DFT results

Within PBE+D3(BJ), an isolated sheet of Ta2Se5 [No. 59] (2-layer) is found to have a mean distance to the nearest neighbour of 2.391 Å, a height between the outermost atoms of 11.93 Å and a mean spacing of the layers of 6.198 Å.
The (110) surface of Mo [Im-3m] (13.4 Å film) was studied in DFT-PBE, where its mean distance to the nearest neighbour equals 2.679 Å, its distance between the film's outermost nuclei equals 11.00 Å and its shortest distance between two atoms equals 2.651 Å.
Within DFT-PBEsol, cubic ZrOS (001) (d_slab = 8.5 Å) is found to have a mean distance to the nearest neighbour of 2.156 Å, a distance between the film's outermost nuclei of 6.975 Å and a shortest distance between two atoms of 1.900 Å.
NdKO2 (11-20) [No. 166] (d_slab = 5.4 Å) was studied in DFT-PBE, where its mean distance to the nearest neighbour equals 2.384 Å, its distance between the film's outermost nuclei equals 3.831 Å and its shortest distance between two atoms equals 2.183 Å.
Within DFT-PBE, CuAl2 (10-10) [No. 164] (d_slab = 7.5 Å) is found to have a mean distance to the nearest neighbour of 2.496 Å, a distance between the film's outermost nuclei of 6.194 Å and a shortest distance between two atoms of 2.485 Å.
Within DFT-PBEsol, the (110) surface of FeCo2Pt [Pmmm] (4.2 Å film) is found to have a mean distance to the nearest neighbour of 2.430 Å, a distance between the film's outermost nuclei of 2.169 Å and a shortest distance between two atoms of 2.390 Å.
Within DFT-PBEsol, ordered CuGa0.5Al0.5O2 (11-20) [No. 164] (d_slab = 4.4 Å) is found to have a mean distance to the nearest neighbour of 1.817 Å, a distance between the film's outermost nuclei of 3.060 Å and a shortest distance between two atoms of 1.764 Å.
Ag2LiBr3 (010) [No. 65] (d_slab = 8.4 Å) was studied in DFT-PBEsol, where its mean distance to the nearest neighbour equals 2.755 Å, its distance between the film's outermost nuclei equals 5.768 Å and its shortest distance between two atoms equals 2.608 Å.
Within DFT-PBE, a slab cut parallel to the (001) plane of FeSr2O4 (about 12 Å thick, orientation given in the ordered crystal's axes, with lead in place of the outermost strontium) is found to have a mean distance to the nearest neighbour of 2.093 Å, a height between the outermost atoms of 9.938 Å and a distance from a replaced site to the nearest atom of the rest of the film of 2.619 Å.
Within DFT (r2SCAN), Al2O3 (11-20) [No. 160] (d_slab = 9.0 Å) is found to have a mean distance to the nearest neighbour of 1.793 Å, a distance between the film's outermost nuclei of 8.614 Å and a shortest distance between two atoms of 1.695 Å.
Within DFT-PBE, NiCoSi4 (100) [No. 59] (d_slab = 5.7 Å) is found to have a mean distance to the nearest neighbour of 2.314 Å, a distance between the film's outermost nuclei of 3.913 Å and a shortest distance between two atoms of 2.298 Å.
Within DFT-PBE, rock salt MnO (110) [No. 225] (d_slab = 4.7 Å) (remark: not the ground state) is found to have a mean distance to the nearest neighbour of 2.124 Å, a distance between the film's outermost nuclei of 3.029 Å and a shortest distance between two atoms of 2.064 Å.
Within DFT-PBE, AgAu (10-11) [No. 166] (d_slab = 7.5 Å) is found to have a mean distance to the nearest neighbour of 2.873 Å, a distance between the film's outermost nuclei of 6.523 Å and a shortest distance between two atoms of 2.835 Å.
Within DFT-PBEsol, the (0001) surface of InGaO3 [R-3] (9.4 Å film) is found to have a mean distance to the nearest neighbour of 1.986 Å, a distance between the film's outermost nuclei of 7.197 Å and a shortest distance between two atoms of 1.907 Å.
Within rev-vdW-DF2, an isolated sheet of SnTe [No. 166] (3-layer) is found to have a mean distance to the nearest neighbour of 2.959 Å, a height between the outermost atoms of 22.05 Å and a mean spacing of the layers of 8.334 Å.
An isolated sheet of GeSSe [No. 156] (2-layer) was studied in PBE+D3(BJ), where its mean distance to the nearest neighbour equals 2.478 Å, its height between the outermost atoms equals 8.859 Å and its mean spacing of the layers equals 5.987 Å.
Within PBE+D3(BJ), an isolated sheet of 1T-TaS2 [No. 164] (3-layer) is found to have a mean distance to the nearest neighbour of 2.467 Å, a height between the outermost atoms of 14.68 Å and a mean spacing of the layers of 5.792 Å.
Within DFT-PBEsol, a slab cut parallel to the (110) plane of In (thickness of about 10 Å, with substitution of the outermost In by Ag) is found to have a mean distance to the nearest neighbour of 2.801 Å, a height between the outermost atoms of 6.792 Å and a distance from a replaced site to the nearest atom of the rest of the film of 2.801 Å.
Heusler InCu2Sc (110) (d_slab = 8.9 Å) was studied in DFT-PBEsol, where its mean distance to the nearest neighbour equals 2.697 Å, its distance between the film's outermost nuclei equals 6.971 Å and its shortest distance between two atoms equals 2.692 Å.
Zr2HfN3 (001) [No. 71] (d_slab = 9.7 Å) was studied in DFT-PBE, where its mean distance to the nearest neighbour equals 2.208 Å, its distance between the film's outermost nuclei equals 7.883 Å and its shortest distance between two atoms equals 2.157 Å.
Within DFT-PBEsol, the (001) surface of zabuyelite (Li2CO3) [C2/c] (5.6 Å film) is found to have a mean distance to the nearest neighbour of 1.484 Å, a distance between the film's outermost nuclei of 3.187 Å and a shortest distance between two atoms of 1.284 Å.
Within DFT (r2SCAN), Ag (11-20) [No. 166] (d_slab = 4.3 Å) is found to have a mean distance to the nearest neighbour of 2.812 Å, a distance between the film's outermost nuclei of 2.790 Å and a shortest distance between two atoms of 2.780 Å.
Within DFT-PBEsol, the (11-20) surface of PdAu [P-6m2] (5.6 Å film) is found to have a mean distance to the nearest neighbour of 2.684 Å, a distance between the film's outermost nuclei of 4.046 Å and a shortest distance between two atoms of 2.670 Å.
Al2Zn (10-10) [No. 164] (d_slab = 12.1 Å) was studied in DFT-PBEsol, where its mean distance to the nearest neighbour equals 2.703 Å, its distance between the film's outermost nuclei equals 11.47 Å and its shortest distance between two atoms equals 2.662 Å.